Computed values

formula & symmetry & system & theory & remark & result \\
\hline
MgAl2O4 spinel & Fd-3m & Cu on Mg's site & DFT (r2SCAN) & the spin is unsure & local magnetic moment on the Cu atom in charge state 0, within its PAW sphere 0.72 μ_B \\
monoclinic zirconia & - & zirconium-site copper & DFT (r2SCAN) & the spin is unsure & local magnetic moment on the Cu atom in charge state -2, within its PAW sphere 0.65 μ_B \\